Relaxed structures from a DFT study of Mo(CH2CHCH2)Cp(CO)2 adsorbed on Mo(321) precovered with 1.8 CH2CHCH2 per nm²

They can include metastable forms and reference structures, such as a clean host or a free molecule. Learned potentials proposed many of the starting structures, and made any amorphous part.

A slab (C19H25Mo100O2), relaxed in rev-vdW-DF2 with the first 45 atoms held:
146
Lattice="13.6343 0 0 -5.9991 12.2436 0 0 0 25" pbc="T T F"
Mo 0 0 6
Mo 2.363 1.36 6
Mo 4.727 2.721 6
Mo 7.09 4.081 6
Mo 9.453 5.442 6
Mo -1.818 6.802 6
Mo 0.545 8.162 6
Mo 2.909 9.523 6
Mo 5.272 10.883 6
Mo 9.271 0.291 6.841
Mo 11.635 1.652 6.841
Mo 0.364 3.012 6.841
Mo 2.727 4.373 6.841
Mo 5.09 5.733 6.841
Mo 7.453 7.093 6.841
Mo -3.818 8.454 6.841
Mo -1.454 9.814 6.841
Mo 0.909 11.175 6.841
Mo 4.908 0.583 7.683
Mo 7.272 1.943 7.683
Mo 9.635 3.304 7.683
Mo -1.636 4.664 7.683
Mo 0.727 6.025 7.683
Mo 3.09 7.385 7.683
Mo 5.454 8.745 7.683
Mo 7.817 10.106 7.683
Mo -3.454 11.466 7.683
Mo 0.545 0.875 8.525
Mo 2.909 2.235 8.525
Mo 5.272 3.595 8.525
Mo 7.635 4.956 8.525
Mo 9.998 6.316 8.525
Mo -1.272 7.677 8.525
Mo 1.091 9.037 8.525
Mo 3.454 10.397 8.525
Mo 5.817 11.758 8.525
Mo 9.817 1.166 9.366
Mo 12.18 2.526 9.366
Mo 0.909 3.887 9.366
Mo 3.272 5.247 9.366
Mo 5.636 6.608 9.366
Mo 7.999 7.968 9.366
Mo -3.272 9.328 9.366
Mo -0.909 10.689 9.366
Mo 1.454 12.049 9.366
Mo 3.083 0.108 10.223
Mo 5.447 1.479 10.209
Mo 7.807 2.84 10.217
Mo 10.169 4.189 10.213
Mo -1.094 5.551 10.198
Mo 1.275 6.918 10.213
Mo 3.638 8.284 10.21
Mo 6.016 9.638 10.229
Mo -5.266 11.001 10.232
Mo 3.464 3.147 11.028
Mo 8.186 5.85 11.044
Mo -3.095 7.191 11.012
Mo -0.697 8.58 11.048
Mo 1.648 9.936 11.05
Mo 12.403 0.408 11.072
Mo 1.109 1.775 11.074
Mo 5.831 4.506 11.089
Mo 4.031 11.303 11.063
Mo 7.992 0.695 11.879
Mo 10.335 2.047 11.87
Mo -0.921 3.389 11.86
Mo 1.442 4.769 11.892
Mo 3.806 6.152 11.899
Mo 6.207 7.486 11.889
Mo -2.723 10.221 11.867
Mo -0.36 11.549 11.897
Mo 8.566 8.867 11.962
Mo 3.697 1.03 12.711
Mo 6.034 2.342 12.728
Mo 10.738 5.04 12.716
Mo -0.502 6.391 12.692
Mo 4.202 9.168 12.735
Mo 8.359 3.717 12.786
Mo 1.805 7.794 12.769
Mo 6.577 10.482 12.8
Mo -4.647 11.886 12.883
Mo -2.47 8.07 13.433
Mo 12.836 1.315 13.501
Mo 1.631 2.61 13.478
Mo 6.33 5.339 13.547
Mo 2.177 10.837 13.511
Mo 4.566 12.155 13.47
Mo 3.943 4.041 13.552
Mo 8.723 6.692 13.592
Mo -0.122 9.457 13.578
Mo 4.335 7.1 14.219
Mo 6.124 0.305 14.27
Mo 8.547 1.471 14.332
Mo 10.906 2.894 14.283
Mo -0.429 4.341 14.34
Mo 6.563 8.36 14.324
Mo -2.159 11.084 14.277
Mo 1.967 5.617 14.367
Mo -4.462 9.493 14.461
C 0.981 0.776 14.904
H -1.808 6.1 14.98
H 1.497 1.698 15.344
C -4.191 11.825 15.344
H -0.014 0.742 15.444
C -1.917 8.841 15.363
C 5.106 4.238 15.456
C 8.682 7.669 15.458
H 2.725 10.773 15.541
C 3.324 11.751 15.48
O -0.933 9.665 15.639
H 5.905 4.998 15.707
H 4.382 11.507 15.728
H 5.446 3.244 15.77
C 3.758 4.609 15.919
C -1.392 5.561 15.908
H -4.842 11.069 15.867
H 0.433 6.747 16.022
O 7.768 8.555 15.986
C -1.962 4.209 16.091
H 10.551 4.221 16.051
C 0.066 5.708 16.122
C 3.378 6.016 16.102
C -2.932 12.071 16.073
C 7.307 0.744 16.222
Mo -3.029 7.421 16.207
C 8.751 0.573 16.308
H 3.323 0.878 16.251
H 4.291 6.688 16.26
H 0.757 12 16.293
H 3.221 3.85 16.498
H 6.857 1.481 16.9
H 2.698 6.25 16.931
H -2.752 11.428 16.944
H -1.616 3.656 16.978
H 0.448 5.215 17.029
H 9.351 1.053 17.087
H -4.218 9.62 17.895
C -3.703 8.673 18.028
H 8.238 7.207 18.111
C -2.29 8.486 18.145
H -1.532 9.264 18.083
C 9.306 7.395 18.158
C 10.326 6.421 18.324
C -2.049 7.102 18.324
H 10.178 5.349 18.427
H -1.072 6.636 18.419

A slab (C19H25Mo100O2), relaxed in rev-vdW-DF2 with the first 45 atoms held:
146
Lattice="13.6343 0 0 -5.9991 12.2436 0 0 0 25" pbc="T T F"
Mo 0 0 6
Mo 2.363 1.36 6
Mo 4.727 2.721 6
Mo 7.09 4.081 6
Mo 9.453 5.442 6
Mo -1.818 6.802 6
Mo 0.545 8.162 6
Mo 2.909 9.523 6
Mo 5.272 10.883 6
Mo 9.271 0.291 6.841
Mo 11.635 1.652 6.841
Mo 0.364 3.012 6.841
Mo 2.727 4.373 6.841
Mo 5.09 5.733 6.841
Mo 7.453 7.093 6.841
Mo -3.818 8.454 6.841
Mo -1.454 9.814 6.841
Mo 0.909 11.175 6.841
Mo 4.908 0.583 7.683
Mo 7.272 1.943 7.683
Mo 9.635 3.304 7.683
Mo -1.636 4.664 7.683
Mo 0.727 6.025 7.683
Mo 3.09 7.385 7.683
Mo 5.454 8.745 7.683
Mo 7.817 10.106 7.683
Mo -3.454 11.466 7.683
Mo 0.545 0.875 8.525
Mo 2.909 2.235 8.525
Mo 5.272 3.595 8.525
Mo 7.635 4.956 8.525
Mo 9.998 6.316 8.525
Mo -1.272 7.677 8.525
Mo 1.091 9.037 8.525
Mo 3.454 10.397 8.525
Mo 5.817 11.758 8.525
Mo 9.817 1.166 9.366
Mo 12.18 2.526 9.366
Mo 0.909 3.887 9.366
Mo 3.272 5.247 9.366
Mo 5.636 6.608 9.366
Mo 7.999 7.968 9.366
Mo -3.272 9.328 9.366
Mo -0.909 10.689 9.366
Mo 1.454 12.049 9.366
Mo 3.081 0.111 10.227
Mo 5.447 1.48 10.209
Mo 7.811 2.836 10.219
Mo 10.173 4.188 10.212
Mo -1.092 5.549 10.194
Mo 1.272 6.918 10.213
Mo 3.638 8.283 10.218
Mo 6.016 9.643 10.227
Mo -5.268 11.003 10.235
Mo 3.467 3.146 11.047
Mo 8.198 5.857 11.018
Mo -3.098 7.196 11.006
Mo -0.694 8.586 11.046
Mo 1.644 9.934 11.047
Mo 12.402 0.404 11.077
Mo 1.11 1.783 11.081
Mo 5.837 4.503 11.067
Mo 4.035 11.292 11.072
Mo 7.995 0.686 11.879
Mo 10.339 2.035 11.869
Mo -0.918 3.389 11.87
Mo 1.447 4.778 11.916
Mo 3.798 6.131 11.878
Mo 6.188 7.484 11.891
Mo -2.725 10.223 11.868
Mo -0.362 11.553 11.905
Mo 8.556 8.866 11.96
Mo 3.693 1.028 12.719
Mo 6.037 2.35 12.737
Mo 10.732 5.038 12.701
Mo -0.521 6.408 12.665
Mo 4.179 9.137 12.749
Mo 8.364 3.716 12.771
Mo 1.828 7.796 12.78
Mo 6.571 10.472 12.806
Mo -4.652 11.894 12.887
Mo -2.478 8.074 13.43
Mo 12.838 1.314 13.506
Mo 1.643 2.634 13.503
Mo 3.964 4.021 13.507
Mo 6.386 5.361 13.456
Mo 2.181 10.834 13.51
Mo 4.569 12.142 13.479
Mo 8.736 6.697 13.584
Mo -0.127 9.463 13.578
Mo 6.111 0.317 14.279
Mo 8.546 1.463 14.328
Mo 10.894 2.881 14.289
Mo -0.48 4.335 14.337
Mo 4.314 6.897 14.323
Mo 6.539 8.344 14.314
Mo -2.166 11.088 14.284
Mo 1.818 5.672 14.364
Mo -4.476 9.494 14.457
C 0.978 0.783 14.91
H -1.894 6.081 14.924
C -4.202 11.825 15.35
H -0.019 0.753 15.448
H 1.499 1.701 15.357
C 5.159 4.932 15.432
C -1.927 8.843 15.359
H 4.576 3.944 15.521
C 8.672 7.671 15.452
H 2.712 10.764 15.548
C 3.315 11.74 15.484
H 6.235 4.699 15.636
O -0.937 9.661 15.639
H 4.371 11.491 15.735
C -1.468 5.592 15.877
H -4.86 11.07 15.865
H 0.318 6.834 15.968
O 7.751 8.557 15.97
C -1.999 4.226 16.096
H 10.515 4.208 16.059
C -0.009 5.781 16.077
C -2.946 12.059 16.084
C 7.304 0.748 16.222
C 3.176 6.15 16.238
Mo -3.045 7.427 16.207
C 8.747 0.569 16.307
H 3.317 0.863 16.268
H 2.658 5.145 16.291
C 4.62 5.994 16.284
H 0.75 12.006 16.298
H 6.857 1.493 16.891
H 2.728 6.861 16.942
H -1.639 3.706 16.998
H 0.378 5.329 17.003
H 5.243 6.468 17.048
H -2.772 11.409 16.951
H 9.35 1.047 17.084
H -4.228 9.634 17.893
C -3.714 8.687 18.029
H 8.223 7.225 18.115
C -2.302 8.496 18.145
H -1.543 9.272 18.08
C 9.292 7.411 18.161
C 10.309 6.434 18.328
C -2.064 7.112 18.326
H 10.159 5.363 18.433
H -1.089 6.644 18.422

A slab (C19H25Mo100O2), relaxed in rev-vdW-DF2 with the first 45 atoms held:
146
Lattice="13.6343 0 0 -5.9991 12.2436 0 0 0 25" pbc="T T F"
Mo 0 0 6
Mo 2.363 1.36 6
Mo 4.727 2.721 6
Mo 7.09 4.081 6
Mo 9.453 5.442 6
Mo -1.818 6.802 6
Mo 0.545 8.162 6
Mo 2.909 9.523 6
Mo 5.272 10.883 6
Mo 9.271 0.291 6.841
Mo 11.635 1.652 6.841
Mo 0.364 3.012 6.841
Mo 2.727 4.373 6.841
Mo 5.09 5.733 6.841
Mo 7.453 7.093 6.841
Mo -3.818 8.454 6.841
Mo -1.454 9.814 6.841
Mo 0.909 11.175 6.841
Mo 4.908 0.583 7.683
Mo 7.272 1.943 7.683
Mo 9.635 3.304 7.683
Mo -1.636 4.664 7.683
Mo 0.727 6.025 7.683
Mo 3.09 7.385 7.683
Mo 5.454 8.745 7.683
Mo 7.817 10.106 7.683
Mo -3.454 11.466 7.683
Mo 0.545 0.875 8.525
Mo 2.909 2.235 8.525
Mo 5.272 3.595 8.525
Mo 7.635 4.956 8.525
Mo 9.998 6.316 8.525
Mo -1.272 7.677 8.525
Mo 1.091 9.037 8.525
Mo 3.454 10.397 8.525
Mo 5.817 11.758 8.525
Mo 9.817 1.166 9.366
Mo 12.18 2.526 9.366
Mo 0.909 3.887 9.366
Mo 3.272 5.247 9.366
Mo 5.636 6.608 9.366
Mo 7.999 7.968 9.366
Mo -3.272 9.328 9.366
Mo -0.909 10.689 9.366
Mo 1.454 12.049 9.366
Mo 3.073 0.111 10.223
Mo 5.466 1.482 10.212
Mo 7.821 2.85 10.226
Mo 10.163 4.19 10.235
Mo -1.101 5.544 10.213
Mo 1.274 6.911 10.221
Mo 3.648 8.265 10.202
Mo 5.984 9.614 10.195
Mo -5.272 10.976 10.198
Mo 12.378 0.394 11.041
Mo -0.7 8.588 11.043
Mo 1.671 9.944 11.047
Mo 1.106 1.768 11.066
Mo 3.461 3.148 11.083
Mo 5.86 4.505 11.066
Mo 8.203 5.867 11.075
Mo -3.056 7.224 11.066
Mo 4.025 11.295 11.066
Mo 1.427 4.758 11.845
Mo -0.383 11.598 11.834
Mo 8.021 0.725 11.904
Mo 10.382 2.066 11.88
Mo -0.919 3.415 11.896
Mo 3.801 6.157 11.907
Mo 6.214 7.51 11.895
Mo 8.57 8.881 11.903
Mo -2.732 10.208 11.918
Mo 3.714 0.967 12.724
Mo 10.815 5.066 12.738
Mo 1.807 7.772 12.726
Mo 6.604 10.473 12.724
Mo 6.032 2.334 12.794
Mo -0.491 6.413 12.765
Mo 4.181 9.125 12.791
Mo 8.452 3.747 12.898
Mo -4.673 11.864 12.851
Mo 12.848 1.306 13.446
Mo -2.487 8.023 13.445
Mo 2.021 10.849 13.434
Mo 3.938 3.97 13.46
Mo 6.263 5.401 13.498
Mo 8.742 6.739 13.472
Mo -0.207 9.464 13.452
Mo 1.615 2.559 13.633
Mo 4.518 12.024 13.607
Mo -2.11 11.09 14.238
Mo 8.582 1.503 14.281
Mo -0.338 4.276 14.265
Mo 2.024 5.578 14.339
Mo 4.377 6.89 14.294
Mo 6.709 8.468 14.335
Mo 6.185 0.336 14.402
Mo 10.896 2.785 14.493
Mo -4.424 9.493 14.567
C 1.039 0.641 14.656
H 3.893 9.113 14.713
C 3.682 10.287 14.827
C 8.039 4.987 14.866
Mo 7.006 11.469 15.062
H 8.502 5.94 15.314
H 2.647 10.28 15.317
C 11.928 0.978 15.416
C 8.848 3.841 15.399
H 7.008 4.95 15.371
O 1.691 1.471 15.453
C 4.703 10.743 15.783
H 10.418 5.237 15.934
H 5.493 8.732 15.902
H 8.217 3.177 16.017
C 10.159 4.175 16.003
C 5.804 9.853 16.095
C 7.472 0.651 16.336
O 11.301 1.62 16.307
C 0.86 5.019 16.285
C 3.039 6.301 16.28
H -1.745 9.336 16.388
C -2.83 9.449 16.423
C -3.567 10.672 16.414
C 5 0.389 16.47
H 4.041 0.908 16.545
C 6.154 1.208 16.5
H 6.031 2.295 16.465
C 2.296 5.065 16.467
H -3.191 11.69 16.483
H 8.332 1.279 16.638
H 0.401 4.053 16.58
H 0.278 5.892 16.613
H 4.103 6.243 16.593
H 2.553 7.231 16.614
H -3.475 7.322 16.636
C -3.75 8.371 16.563
C -4.97 10.356 16.579
H 4.365 11.426 16.571
H 2.832 4.133 16.661
C 8.567 8.908 16.696
H 1.622 11.86 16.67
H 10.351 3.743 16.993
H 7.695 8.332 17
H 7.956 11.102 17.01
H -0.937 11.652 16.955
H 6.134 9.887 17.142

A slab (C19H25Mo100O2), relaxed in rev-vdW-DF2 with the first 45 atoms held:
146
Lattice="13.6343 0 0 -5.9991 12.2436 0 0 0 25" pbc="T T F"
Mo 0 0 6
Mo 2.363 1.36 6
Mo 4.727 2.721 6
Mo 7.09 4.081 6
Mo 9.453 5.442 6
Mo -1.818 6.802 6
Mo 0.545 8.162 6
Mo 2.909 9.523 6
Mo 5.272 10.883 6
Mo 9.271 0.291 6.841
Mo 11.635 1.652 6.841
Mo 0.364 3.012 6.841
Mo 2.727 4.373 6.841
Mo 5.09 5.733 6.841
Mo 7.453 7.093 6.841
Mo -3.818 8.454 6.841
Mo -1.454 9.814 6.841
Mo 0.909 11.175 6.841
Mo 4.908 0.583 7.683
Mo 7.272 1.943 7.683
Mo 9.635 3.304 7.683
Mo -1.636 4.664 7.683
Mo 0.727 6.025 7.683
Mo 3.09 7.385 7.683
Mo 5.454 8.745 7.683
Mo 7.817 10.106 7.683
Mo -3.454 11.466 7.683
Mo 0.545 0.875 8.525
Mo 2.909 2.235 8.525
Mo 5.272 3.595 8.525
Mo 7.635 4.956 8.525
Mo 9.998 6.316 8.525
Mo -1.272 7.677 8.525
Mo 1.091 9.037 8.525
Mo 3.454 10.397 8.525
Mo 5.817 11.758 8.525
Mo 9.817 1.166 9.366
Mo 12.18 2.526 9.366
Mo 0.909 3.887 9.366
Mo 3.272 5.247 9.366
Mo 5.636 6.608 9.366
Mo 7.999 7.968 9.366
Mo -3.272 9.328 9.366
Mo -0.909 10.689 9.366
Mo 1.454 12.049 9.366
Mo 3.062 0.112 10.215
Mo 5.448 1.477 10.202
Mo 7.813 2.848 10.208
Mo 10.163 4.195 10.235
Mo -1.086 5.549 10.219
Mo 1.282 6.906 10.231
Mo 3.645 8.275 10.21
Mo 5.987 9.62 10.21
Mo -5.274 10.982 10.2
Mo 12.374 0.407 11.034
Mo 3.441 3.14 11.039
Mo -0.689 8.577 11.04
Mo 1.097 1.778 11.071
Mo 5.842 4.507 11.077
Mo 8.189 5.867 11.095
Mo -3.057 7.205 11.062
Mo 1.678 9.939 11.054
Mo 4.032 11.315 11.075
Mo -0.389 11.577 11.806
Mo 7.996 0.696 11.859
Mo 10.335 2.079 11.93
Mo -0.931 3.445 11.872
Mo 1.448 4.759 11.886
Mo 3.824 6.154 11.9
Mo 6.207 7.517 11.891
Mo 8.566 8.857 11.909
Mo -2.729 10.203 11.914
Mo 3.695 0.978 12.708
Mo 6.027 2.312 12.726
Mo 10.738 5.068 12.734
Mo 6.62 10.496 12.717
Mo 8.397 3.669 12.824
Mo -0.495 6.391 12.792
Mo 1.822 7.767 12.763
Mo 4.211 9.151 12.793
Mo -4.666 11.875 12.84
Mo 12.829 1.341 13.444
Mo -2.521 8.026 13.425
Mo -0.198 9.416 13.435
Mo 2.045 10.896 13.448
Mo 3.975 4.022 13.505
Mo 8.687 6.744 13.493
Mo 1.627 2.561 13.603
Mo 6.345 5.341 13.553
Mo 4.527 12.056 13.607
Mo 4.419 6.992 14.23
Mo -2.098 11.057 14.207
Mo 6.191 0.207 14.268
Mo 8.521 1.63 14.41
Mo -0.363 4.351 14.353
Mo 2.081 5.602 14.376
Mo 6.781 8.505 14.356
Mo 10.923 2.763 14.478
Mo -4.433 9.555 14.605
C 0.997 0.683 14.672
H 3.92 9.169 14.743
C 3.714 10.337 14.833
Mo 7.082 11.484 15.066
O 1.689 1.519 15.428
C 5.137 4.077 15.4
H 2.706 10.346 15.366
C 12.023 1.396 15.531
H 5.435 3.06 15.663
H 5.966 4.801 15.667
C 4.785 10.862 15.709
H -1.387 6.588 15.771
C 3.817 4.48 15.896
H 5.556 8.847 15.95
C -0.964 5.62 16.055
C 3.539 5.902 16.108
C 5.865 9.955 16.119
C -1.816 4.474 16.203
H 10.745 4.712 16.164
C 0.47 5.5 16.196
H 0.963 6.493 16.215
H 4.511 6.499 16.224
C 7.11 1.032 16.258
H -1.627 9.25 16.291
H 6.022 1.195 16.433
C 7.913 2.227 16.445
C -2.703 9.412 16.363
C -3.365 10.682 16.387
C 9.342 2.162 16.538
H 7.421 3.2 16.468
H 3.246 3.732 16.457
H 4.455 11.568 16.48
H -2.894 11.673 16.463
O 12.372 0.812 16.568
H -3.464 7.323 16.611
C -3.676 8.389 16.556
C -4.774 10.433 16.652
H 7.461 0.122 16.77
C 8.688 9 16.781
H 9.828 3.073 16.894
H 9.784 1.256 16.965
H -1.526 3.746 16.971
H 0.845 4.806 16.964
H 2.931 6.172 16.979
H 7.802 8.477 17.133
H -5.442 11.208 17.061
H 6.137 10.015 17.183

A slab (C19H25Mo100O2), relaxed in rev-vdW-DF2 with the first 45 atoms held:
146
Lattice="13.6343 0 0 -5.9991 12.2436 0 0 0 25" pbc="T T F"
Mo 0 0 6
Mo 2.363 1.36 6
Mo 4.727 2.721 6
Mo 7.09 4.081 6
Mo 9.453 5.442 6
Mo -1.818 6.802 6
Mo 0.545 8.162 6
Mo 2.909 9.523 6
Mo 5.272 10.883 6
Mo 9.271 0.291 6.841
Mo 11.635 1.652 6.841
Mo 0.364 3.012 6.841
Mo 2.727 4.373 6.841
Mo 5.09 5.733 6.841
Mo 7.453 7.093 6.841
Mo -3.818 8.454 6.841
Mo -1.454 9.814 6.841
Mo 0.909 11.175 6.841
Mo 4.908 0.583 7.683
Mo 7.272 1.943 7.683
Mo 9.635 3.304 7.683
Mo -1.636 4.664 7.683
Mo 0.727 6.025 7.683
Mo 3.09 7.385 7.683
Mo 5.454 8.745 7.683
Mo 7.817 10.106 7.683
Mo -3.454 11.466 7.683
Mo 0.545 0.875 8.525
Mo 2.909 2.235 8.525
Mo 5.272 3.595 8.525
Mo 7.635 4.956 8.525
Mo 9.998 6.316 8.525
Mo -1.272 7.677 8.525
Mo 1.091 9.037 8.525
Mo 3.454 10.397 8.525
Mo 5.817 11.758 8.525
Mo 9.817 1.166 9.366
Mo 12.18 2.526 9.366
Mo 0.909 3.887 9.366
Mo 3.272 5.247 9.366
Mo 5.636 6.608 9.366
Mo 7.999 7.968 9.366
Mo -3.272 9.328 9.366
Mo -0.909 10.689 9.366
Mo 1.454 12.049 9.366
Mo 3.062 0.111 10.232
Mo 5.45 1.477 10.213
Mo 7.816 2.844 10.201
Mo 10.175 4.198 10.21
Mo -1.081 5.548 10.211
Mo 1.278 6.91 10.231
Mo 3.641 8.271 10.212
Mo 5.987 9.619 10.203
Mo -5.276 10.983 10.204
Mo -3.053 7.221 11.046
Mo -0.693 8.589 11.041
Mo 12.376 0.409 11.056
Mo 1.106 1.784 11.092
Mo 3.447 3.135 11.066
Mo 5.843 4.504 11.058
Mo 8.208 5.872 11.059
Mo 1.67 9.941 11.06
Mo 4.025 11.294 11.081
Mo -0.39 11.585 11.835
Mo 8.014 0.707 11.885
Mo 10.377 2.071 11.866
Mo -0.911 3.439 11.868
Mo 1.46 4.771 11.915
Mo 3.811 6.141 11.898
Mo 6.18 7.492 11.908
Mo 8.559 8.861 11.902
Mo -2.746 10.203 11.924
Mo 3.725 0.961 12.747
Mo 6.029 2.339 12.725
Mo 10.732 5.051 12.715
Mo -0.528 6.407 12.749
Mo 6.606 10.475 12.73
Mo 8.404 3.694 12.762
Mo 1.828 7.761 12.765
Mo 4.186 9.113 12.823
Mo -4.683 11.875 12.869
Mo -2.517 8.016 13.426
Mo 12.81 1.366 13.491
Mo 3.996 4.003 13.486
Mo 6.414 5.361 13.461
Mo 8.711 6.738 13.459
Mo -0.229 9.438 13.452
Mo 1.992 10.87 13.49
Mo 1.63 2.576 13.645
Mo 4.496 12.033 13.594
Mo 8.529 1.574 14.244
Mo 6.752 8.462 14.329
Mo -2.109 11.076 14.261
Mo 6.228 0.204 14.425
Mo 10.889 2.819 14.385
Mo -0.41 4.349 14.354
Mo 1.914 5.653 14.354
Mo 4.373 6.806 14.375
Mo -4.443 9.518 14.573
C 1.002 0.668 14.662
H 3.869 9.02 14.683
C 3.697 10.274 14.78
Mo 6.972 11.49 15.068
H 2.653 10.267 15.281
C 11.801 0.931 15.425
C 5.237 4.856 15.432
O 1.664 1.485 15.463
H 4.652 3.867 15.488
H 6.317 4.621 15.613
H -1.738 6.465 15.716
C 4.681 10.692 15.779
H 5.492 8.704 15.865
C -1.197 5.568 16.027
C 5.791 9.819 16.082
C 7.248 1.372 16.228
O 10.998 1.516 16.211
C -1.895 4.317 16.162
H 10.632 4.398 16.161
C 0.238 5.62 16.192
H 0.646 6.647 16.2
H 2.756 5.028 16.294
C 4.703 5.887 16.317
C 3.264 6.032 16.283
H 6.706 2.312 16.395
H -1.794 9.305 16.41
C -2.876 9.435 16.443
C -3.6 10.669 16.437
H -3.221 11.688 16.508
C -0.816 12.211 16.528
C 6.586 0.154 16.635
H 4.526 0.843 16.605
H 8.301 1.437 16.575
H -3.554 7.31 16.634
C -3.807 8.365 16.564
C -5.007 10.363 16.586
H 4.325 11.359 16.572
C 8.516 8.915 16.689
H -1.519 3.603 16.907
H 1.204 11.549 16.945
H 0.657 4.975 16.976
H 2.813 6.719 17.008
H 7.64 8.338 16.979
H 7.919 11.112 17.011
H -1.196 11.31 17.009
H 5.33 6.346 17.086
H 6.113 9.852 17.131

A slab (C19H25Mo100O2), relaxed in rev-vdW-DF2 with the first 45 atoms held:
146
Lattice="13.6343 0 0 -5.9991 12.2436 0 0 0 32.5" pbc="T T F"
Mo 0 0 6
Mo 2.363 1.36 6
Mo 4.727 2.721 6
Mo 7.09 4.081 6
Mo 9.453 5.442 6
Mo -1.818 6.802 6
Mo 0.545 8.162 6
Mo 2.909 9.523 6
Mo 5.272 10.883 6
Mo 9.271 0.291 6.841
Mo 11.635 1.652 6.841
Mo 0.364 3.012 6.841
Mo 2.727 4.373 6.841
Mo 5.09 5.733 6.841
Mo 7.453 7.093 6.841
Mo -3.818 8.454 6.841
Mo -1.454 9.814 6.841
Mo 0.909 11.175 6.841
Mo 4.908 0.583 7.683
Mo 7.272 1.943 7.683
Mo 9.635 3.304 7.683
Mo -1.636 4.664 7.683
Mo 0.727 6.025 7.683
Mo 3.09 7.385 7.683
Mo 5.454 8.745 7.683
Mo 7.817 10.106 7.683
Mo -3.454 11.466 7.683
Mo 0.545 0.875 8.525
Mo 2.909 2.235 8.525
Mo 5.272 3.595 8.525
Mo 7.635 4.956 8.525
Mo 9.998 6.316 8.525
Mo -1.272 7.677 8.525
Mo 1.091 9.037 8.525
Mo 3.454 10.397 8.525
Mo 5.817 11.758 8.525
Mo 9.817 1.166 9.366
Mo 12.18 2.526 9.366
Mo 0.909 3.887 9.366
Mo 3.272 5.247 9.366
Mo 5.636 6.608 9.366
Mo 7.999 7.968 9.366
Mo -3.272 9.328 9.366
Mo -0.909 10.689 9.366
Mo 1.454 12.049 9.366
Mo 3.084 0.116 10.216
Mo 5.455 1.471 10.223
Mo 7.815 2.838 10.224
Mo 10.174 4.197 10.215
Mo -1.089 5.552 10.223
Mo 1.271 6.92 10.224
Mo 3.629 8.279 10.215
Mo 6.001 9.633 10.223
Mo -5.273 11.001 10.224
Mo 12.388 0.413 11.066
Mo 1.117 1.784 11.073
Mo 3.482 3.145 11.07
Mo 5.843 4.494 11.067
Mo 8.206 5.865 11.073
Mo -3.062 7.226 11.069
Mo -0.701 8.576 11.066
Mo 1.662 9.946 11.073
Mo 4.027 11.308 11.07
Mo 7.997 0.7 11.918
Mo 10.354 2.058 11.878
Mo -0.931 3.406 11.856
Mo 1.454 4.781 11.917
Mo 3.81 6.14 11.878
Mo 6.159 7.487 11.856
Mo 8.543 8.863 11.917
Mo -2.735 10.221 11.878
Mo -0.386 11.569 11.857
Mo 3.654 0.952 12.771
Mo 6.01 2.321 12.785
Mo 8.378 3.668 12.79
Mo 10.743 5.033 12.769
Mo -0.535 6.4 12.784
Mo 1.834 7.749 12.79
Mo 4.199 9.115 12.77
Mo 6.555 10.482 12.784
Mo -4.71 11.83 12.79
Mo 12.87 1.283 13.463
Mo 1.595 2.602 13.464
Mo 3.958 3.995 13.457
Mo 6.325 5.365 13.463
Mo 8.685 6.683 13.463
Mo -2.586 8.076 13.456
Mo -0.218 9.445 13.463
Mo 2.14 10.764 13.463
Mo 4.503 12.157 13.456
Mo 8.566 1.537 14.29
Mo 10.952 2.935 14.292
Mo 2.023 5.62 14.289
Mo 4.409 7.016 14.292
Mo -4.52 9.702 14.289
Mo -2.136 11.094 14.291
Mo 6.196 0.232 14.355
Mo -0.347 4.312 14.351
Mo 6.743 8.394 14.351
H 5.195 2.088 16.225
H -1.351 6.19 16.19
H 5.739 10.27 16.192
C 5.708 1.125 16.291
C 7.16 1.091 16.269
C -1.639 4.017 16.267
C -0.844 5.226 16.279
C 0.607 5.185 16.261
C 5.453 8.096 16.268
C 6.247 9.306 16.28
C 7.699 9.266 16.262
C -1.081 12.154 16.275
H 3.832 0.078 16.426
H 7.633 2.083 16.431
H 10.911 4.195 16.406
H 1.086 6.177 16.412
H 4.368 8.272 16.407
H 8.177 10.258 16.412
H 7.662 0.292 16.833
H -1.267 3.157 16.841
H 1.102 4.39 16.835
H 5.824 7.234 16.84
H 8.195 8.471 16.834
H -0.698 11.287 16.833
H 3.748 1.777 18.842
H -1.799 10.884 19.139
H 6.016 0.84 19.262
C 4.31 2.121 19.713
C 5.611 1.602 19.933
H 4.071 3.132 20.046
C -1.776 10.868 20.226
H 0.412 10.663 20.676
H -3.941 11.052 20.771
C -0.61 10.754 21.036
C 6.291 1.943 21.13
C -2.904 10.971 21.085
H 7.246 1.463 21.349
Mo 4.388 0.644 21.525
H 6.171 2.942 21.55
C 2.8 1.751 21.726
O 1.83 2.388 21.853
C -1.012 10.786 22.399
C -2.435 10.922 22.435
C 4.836 1.56 23.185
H -0.356 10.7 23.261
H -3.054 10.943 23.328
O 5.092 2.082 24.196
